According to r2SCAN+rVV10, a 4-atom Au cluster on bare CoSi2(111), ending in a Si-Co-Si trilayer (lowest heaped or upright form) has a shortest Au-Au bond length in the cluster of 2.67 angstrom, a minimum distance to surface Co atoms of 2.49 angstrom, a Σq_Bader over the cluster atoms of -0.98 e, a net spin magnetization of the cluster by Hirshfeld partitioning of 0.0 Bohr magnetons and a cluster adhesion energy referenced to the unrelaxed gas-phase cluster in its supported shape (positive means bound) of 9.34 eV. At the PBEsol level, Au3 cluster adsorbed on clean RuO2(110) (lowest flat-lying form) (remark: the slab's magnetism may be an artefact) shows a shortest Au-Au bond length in the cluster of 2.59 angstrom, a minimum distance to surface O atoms of 2.09 angstrom, a Σq_Bader over the cluster atoms of 0.40 e, a net spin magnetization of the cluster by Hirshfeld partitioning of 0.0 Bohr magnetons and a cluster adhesion energy referenced to the unrelaxed gas-phase cluster in its supported shape (positive means bound) of 3.96 eV.